Calculated properties

r2SCAN predicts that PdNiSi in P31m has an electronic DOS in a window of about ±0.4 eV centered on the Fermi energy of 0.232 states/eV per atom.